Computed values

Q: What does RPBE give for Cu(Ta) Σ11 (113)/[1-10] symmetric tilt grain boundary, fcc Cu host with Ta at the boundary (1 solute atom per 0.85 nm²) (remark: only its sign in r2SCAN was checked against measurements)?
A: The solute-induced change in the work of separation per solute atom in the Rice-Wang model, lowest-energy site on either fracture surface (negative = embrittling) is -0.06 eV.

Q: What does rev-vdW-DF2 give for interstitial O at the coincidence interface of Si-terminated CoSi2(111) with two sheets of graphene (a single solute atom per 1.10 nm², 3:7 in-plane cell ratio, misoriented by 10.9°, graphene strained 0.1%/0.1%) (remark: the same calculation in r2SCAN missed its lab check; an idealized interface, with no sites tried inside the graphene)?
A: The Rice-Wang change in work of separation per solute atom, solute on the CoSi2 fracture surface (negative if embrittling) is -0.10 eV.

Q: What does GGA-PBEsol give for F interstitial at the coincidence-site-lattice interface between NiAl(110) and Ta-terminated TaN(0001) with the WC structure (areal solute density 1/1.51 nm⁻², commensurate 13:20 surface cells, θ = 16.1°, ε(TaN) = 1.5%, -0.6%) (remark: the same calculation in r2SCAN missed its lab check; an idealized interface, with no sites tried inside the TaN; the conductor would break within itself first)?
A: The Rice-Wang change in work of separation per solute atom, solute on the NiAl fracture surface (negative if embrittling) is -2.37 eV.

Q: What does GGA-PBEsol give for P_Al at the Σ5 (210)[001] STGB in L1₂ Al3Sc (1 solute atom per 1.12 nm²) (remark: not checked against measurements)?
A: The solute-induced change in the work of separation per solute atom in the Rice-Wang model, lowest-energy site on either fracture surface (negative = embrittling) is -0.67 eV.